single gas-phase pair of neutral Lu atoms, lowest-energy electronic state found by scalar-relativistic r²SCAN => energy of the next electron configuration found above the lowest (2.6 Å apart) 0.19 eV